First-principles data

* O-deficient, Mg-doped monoclinic HfO2 (P21/c), 6.25% of cation sites holding Mg and 3.12% of O sites empty for charge neutrality, -2% biaxial strain relative to the polar phase's (001) plane, lowest-energy orientation for this phase, one Hf30Mg2O62 SQS cell: PBEsol (remark: not checked against measurements) energy relative to the polar Pca21 film -49.5 meV per formula unit
* antipolar orthorhombic (Pbca) HfO2 with Y on 6.25% of the cation sites and compensating vacancies on 1.56% of the O sites, clamped to the polar phase's (001) plane at +1% biaxial strain, in its own lowest orientation, one quasi-random Hf30Y2O63 cell: LDA (remark: not checked against measurements) energy relative to the polar Pca21 film -14.2 meV per formula unit
* tetragonal (P42/nmc) HfO2 with Sc on 6.25% of the cation sites and compensating vacancies on 1.56% of the O sites, clamped to the polar phase's (001) plane at -1% biaxial strain, in its own lowest orientation, one quasi-random Hf30Sc2O63 cell: HSE06 on r2SCAN+rVV10 geometries (remark: the same calculation in r2SCAN+rVV10 missed its lab check) energy relative to the polar Pca21 film 54.4 meV per formula unit
* La-doped antipolar orthorhombic Pbca ZrO2 with 6.25% La on the cation sites and 1.56% charge-compensating O vacancies on the O sites, -1% biaxial strain relative to the polar phase's (001) plane, lowest-energy orientation for this phase, one Zr30La2O63 SQS cell: PBEsol (remark: not checked against measurements) energy relative to the polar Pca21 film -8.8 meV per formula unit
* antipolar orthorhombic (Pbca) HfO2 with Ce on 12.5% of the cation sites, clamped to the polar phase's (001) plane at +2% biaxial strain, in its own lowest orientation, one quasi-random Hf28Ce4O64 cell: LDA (remark: not checked against measurements) energy relative to the polar Pca21 film -16.3 meV per formula unit
* polar orthorhombic (Pca21) Hf0.5Zr0.5O2, clamped to the polar phase's (011) plane at -3% biaxial strain, in its own lowest orientation, one quasi-random Hf16Zr16O64 cell: LDA (remark: not checked against measurements) energy relative to the polar Pca21 film 0.0 meV per formula unit
* Sr-doped antipolar orthorhombic Pbca Hf0.5Zr0.5O2 with 3.12% Sr on the cation sites and 1.56% charge-compensating O vacancies on the O sites, +3% biaxial strain relative to the polar phase's (111) plane, lowest-energy orientation for this phase, one Zr16Hf15SrO63 SQS cell: LDA (remark: not checked against measurements) energy relative to the polar Pca21 film 0.8 meV per formula unit